Simulation summary

compound, case, functional, remark, "bulk-to-free-surface segregation energy of a substitutional solute, bulk NiSi₂ to NiSi₂ fracture surface (negative ⇒ segregation favoured) [eV]"
S substituting for Si at the coincidence interface of Si-terminated NiSi2(111) with Ti-terminated TiN(111), "A = 0.88 nm² per solute, coincidence lattice of 7:12 surface meshes, azimuthal rotation 10.9°, TiN strained by -2.8% and -2.8%", r²SCAN, "not checked against measurements; an idealized interface, with no sites tried inside the TiN; the conductor would break within itself first", -1.60